According to PBE0-D3(BJ), gaseous [WEt5]2 (remark: a ground state's spin is unsure) has a shortest W-C bond in the coordination sphere of the central atom of 2.101 Å, a r_max(W–C), central atom to ligand of 2.150 Å, a central W atomic charge from intrinsic atomic orbitals of 1.23 e, a Q_Bader of the central W of 1.87 e and a r(M···M) between the two central atoms of 5.399 Å.

According to ωB97X-D3(BJ), gaseous W(iPr)F5⁺ (doublet, in loosely held pieces, cation of: pentafluoro(isopropyl)tungsten) (remark: DFT may falsely share the charge between the ion's pieces) has a minimum interatomic separation between W and C of 3.475 Å and a minimum interatomic separation between W and F of 1.801 Å.

According to ωB97X-D3(BJ), gaseous W(C2H4)(CO)4⁻ (doublet, anion of: tetracarbonyl(ethylene)tungsten) has a shortest center-to-ligand W-C distance of 1.958 Å, a largest W–C separation between centre and ligand of 2.318 Å, a smallest C–W–C bond angle of 90 deg, a widest C–W–C angle of 173 deg, a smallest C-W-C2H4 angle of 89 degrees and a largest C-W-C2H4 angle of 168 degrees.

At the ωB97X-D3(BJ) level, gaseous W(CO)5(OH2)⁻ (doublet, in loosely held pieces, anion of: aquapentacarbonyltungsten) shows a minimum interatomic separation between W and C of 1.951 Å.

At the PBE0-D3(BJ) level, gaseous W(CO)5(SMe2) shows a shortest W-C bond in the coordination sphere of the central atom of 1.984 Å, a r_max(W–C), central atom to ligand of 2.035 Å, a central-atom-to-ligand W-S distance of 2.540 Å, a central W atomic charge from intrinsic atomic orbitals of 0.15 e and a Q_Bader of the central W of 1.48 e.

According to ωB97X-D3(BJ), gaseous W(CO)5(NCMe)⁺ (doublet, cation of: (acetonitrile)pentacarbonyltungsten) has a shortest center-to-ligand W-C distance of 2.064 Å, a largest W–C separation between centre and ligand of 2.099 Å, a W–N interatomic distance of 2.171 Å, a smallest C–W–C bond angle of 84 deg, a widest C–W–C angle of 180 deg and a min ∠C-W-N of 90 deg.

At the ωB97X-D3(BJ) level, gaseous W(CO)4(PF3) (name: tetracarbonyl(trifluorophosphine)tungsten) shows a shortest center-to-ligand W-C distance of 1.943 Å, a largest W–C separation between centre and ligand of 2.062 Å, a W–P interatomic distance of 2.343 Å, a smallest C–W–C bond angle of 89 deg, a widest C–W–C angle of 178 deg and a min ∠C-W-P of 86 deg.

At the ωB97X-D3(BJ) level, gaseous W(CO)4 (name: tetracarbonyltungsten) shows a shortest center-to-ligand W-C distance of 1.930 Å, a largest W–C separation between centre and ligand of 2.051 Å, a smallest C–W–C bond angle of 87 deg and a widest C–W–C angle of 174 deg.